Calculations on Fe₄Pt₅ (space group I4/mmm, tetragonal) with MS1 yield a density of states within about 0.4 eV of the Fermi level of 0.770 states/eV per atom, a spin polarisation near the Fermi level of -46.51 % and a largest spin moment on one atom of 3.246 μB.